Q: What does r2SCAN give for Ba3Mg4Ga4 (space group Immm)?
A: The absorptive part of the interband relative permittivity at 3 eV is 9.3 and the absorptive part of the interband relative permittivity at 5 eV is 4.9.